Q: What does PBEsol give for an atomically thin sheet of PbBi₂Se₄ (uniaxial strain εyy = +2%, y in-plane and ⊥ shortest lattice vector)?
A: The valence band maximum below the vacuum level is 5.91 eV.

Task: estimate the PBE result for InBP₂ (space group #160) (+3% (101̄0) biaxial strain).
Answer: density of states within about 0.2 eV of the Fermi energy 0.083 states/eV per atom, strain energy 18.15 meV atom⁻¹ and mean in-plane stress (negative in compression) 5.067 GPa